Calculated properties

[BLYP] RhCu2Al [P4/mmm]: volume per atom = 13.5 A^3/atom
[PET-OMAD-S (machine-learned potential)] AgAu3Al [Cm]: volume per atom = 16.4 A^3/atom